DFT results

## bare W(110) surface, C atom (bonded to H and 2 C, and to 3 W of the surface) of intact adsorbed Mo(C6H6)2, 0.88 nm⁻² coverage
r²SCAN on r²SCAN+rVV10 geometries results
remark: partly dissociated, with a bond stretched by over 18%
Bader effective charge of carbon in the ground state: -0.40 e
Q_Bader of C (final state, incl. core-hole charge): -1.17 e
Bader electron gain ΔN of the adsorbate in response to core ionization (overestimates the transferred charge): 0.84

## bare Mo(110), C atom (bonded to H and 2 C, and to Mo of the surface; one of 2 alike) of intact adsorbed Ru(EtCp)2, coverage 0.89 per nm²
r²SCAN on r²SCAN+rVV10 geometries results
remark: partly dissociated, with a bond stretched by over 18%
Bader effective charge of carbon in the ground state: -0.24 e
Q_Bader of C (final state, incl. core-hole charge): -1.19 e
Bader electron gain ΔN of the adsorbate in response to core ionization (overestimates the transferred charge): 0.87
range (max − min) of C 1s shifts over like atoms in the initial-state approximation: 0.17 eV

## bare Cu(110), C atom (in C2H6Al; bonded to 3 H and Al, and to Cu of the surface) of the adsorbed product of the step AlMe3 → AlMe2* + Me*, coverage 0.93 per nm²
r²SCAN on r²SCAN+rVV10 geometries results
remark: the product may have lower forms
Bader effective charge of carbon in the ground state: -0.73 e
Q_Bader of C (final state, incl. core-hole charge): -1.33 e
Bader electron gain ΔN of the adsorbate in response to core ionization (overestimates the transferred charge): 0.62

## hydroxylated m-HfO2(-111) with 2.3 terminal OH, 2.3 bridging OH and 2.3 H2O per nm², C atom (in C2H6Ga; bonded to 3 H and Ga; one of 2 alike) of the adsorbed product of the step O-H* + GaMe3 → O-GaMe2* + CH4, 0.76 nm⁻² coverage
r²SCAN on r²SCAN+rVV10 geometries results
remark: the product may have lower forms
Bader effective charge of carbon in the ground state: -0.39 e
Q_Bader of C (final state, incl. core-hole charge): -1.19 e
Bader electron gain ΔN of the adsorbate in response to core ionization (overestimates the transferred charge): 0.13
range (max − min) of C 1s shifts over like atoms in the initial-state approximation: 0.21 eV

## bare (-111) surface of monoclinic ZrO2, C atom (bonded to 3 H and C; 1.8 Å above the adsorbate-free surface's top heavy atom) of intact adsorbed GaEt3, 0.75 nm⁻² coverage
r²SCAN on r²SCAN+rVV10 geometries results
Bader effective charge of carbon in the ground state: 0.02 e
Q_Bader of C (final state, incl. core-hole charge): -1.10 e
Bader electron gain ΔN of the adsorbate in response to core ionization (overestimates the transferred charge): 0.11

## SiO2(101) (α-cristobalite, single SiOH: 4.9 nm⁻²), C atom (in a molecule with no bond to the surface; bonded to 3 H and C; one of 2 alike) of intact adsorbed Et2S, 0.61 nm⁻² coverage
r²SCAN on r²SCAN+rVV10 geometries results
Bader effective charge of carbon in the ground state: 0.05 e
Q_Bader of C (final state, incl. core-hole charge): -1.10 e
Bader electron gain ΔN of the adsorbate in response to core ionization (overestimates the transferred charge): 0.06

## fully H-covered Ge(111) (one terminal H per top Ge), C atom (in C3H9Si; bonded to 3 H and Si; one of 3 alike) of the adsorbed product of the step Ge-H* + SiMe3(NMe2) → Ge-SiMe3* + HNMe2, 0.80 nm⁻² coverage
r²SCAN on r²SCAN+rVV10 geometries results
remark: the product may have lower forms
Bader effective charge of carbon in the ground state: -0.77 e
Q_Bader of C (final state, incl. core-hole charge): -1.41 e
Bader electron gain ΔN of the adsorbate in response to core ionization (overestimates the transferred charge): 0.34

## hydroxyl-terminated α-Al2O3(0001) at a bridging OH coverage of 15.3 nm⁻², C atom (in a molecule with no bond to the surface; bonded to H, 2 C and Ru; one of 10 alike) of intact adsorbed RuCp2, 0.73 nm⁻² coverage
r²SCAN on r²SCAN+rVV10 geometries results
Bader effective charge of carbon in the ground state: -0.08 e
Q_Bader of C (final state, incl. core-hole charge): -1.23 e
Bader electron gain ΔN of the adsorbate in response to core ionization (overestimates the transferred charge): 0.05
range (max − min) of C 1s shifts over like atoms in the initial-state approximation: 0.22 eV

## hydroxylated h-La2O3(0001) with 10.0 OH nm⁻², C atom (in C4H12N2Ti; bonded to 3 H and N; one of 4 alike) of the adsorbed product of the step O-H* + O-Ti(NMe2)3* → (O)2Ti(NMe2)2* + HNMe2 (earlier: Ti(NMe2)4 binds at O-H and loses NMe2 as HNMe2), 0.83 nm⁻² coverage
r²SCAN on r²SCAN+rVV10 geometries results
remark: one of several forms of this termination; the surface is metastable, as it has a lower form; the product may have lower forms; a little less sure, as it converged slowly
Q_Bader of C (final state, incl. core-hole charge): -0.74 e
Bader electron gain ΔN of the adsorbate in response to core ionization (overestimates the transferred charge): 0.15

## Ru(0001) with a quarter monolayer of atomic oxygen adsorbed at hcp hollows in a (2×2) arrangement, C atom (bonded to O and Cr; one of 3 alike) of intact adsorbed Cr(CO)6, 0.99 nm⁻² coverage
r²SCAN on r²SCAN+rVV10 geometries results
remark: at best metastable, as a reacted form is lower
Bader effective charge of carbon in the ground state: 1.00 e
Q_Bader of C (final state, incl. core-hole charge): 0.36 e
Bader electron gain ΔN of the adsorbate in response to core ionization (overestimates the transferred charge): 0.94

## bare TiN(100) surface, C atom (bonded to 3 H and C) of intact adsorbed HNEtMe, 0.86 nm⁻² coverage
r²SCAN on r²SCAN+rVV10 geometries results
Bader effective charge of carbon in the ground state: -0.02 e